Computed values

When [Ce(H2PO4)2(H2O)6]+ in water (square antiprismatic, doublet, ligand bound by 2 phosphoryl O, protonated at phosphoryl O ×4; ligand, in any protonation state: phosphate) is calculated with B3LYP-D4/C-PCM with 12 explicit outer waters, the mean bond length from Ce to the ligand's phosphoryl O is 2.434 Å, the mean bond length from Ce to water is 2.616 Å, the number of hydrogen bonds donated to the outer waters is 11 and the number of hydrogen bonds accepted from the outer waters is 9.